Calculated properties

Formula  Symmetry  Case  Functional  Result
titanium dichloride (TiCl2)  R3m  two-dimensional crystal, 1 layer  r2SCAN+D3(BJ)  mh* (harmonic average over directions) 0.592 m₀
Cd8 Mg2 S6 Se1 Te3  Pm  -  HSE06  heat of formation -0.76 eV/atom
Cu2 Ge2 Mg2 Y1  R-3m  -  HSE06  density of electronic states g(E) within roughly 0.4 eV on either side of the Fermi level 0.177 states/eV per atom
V2Pd  P4/nmm  neutral N interstitial, 24-atom cell  r²SCAN  density of electronic states g(E) within roughly 0.4 eV on either side of the Fermi level 0.787 states/eV per atom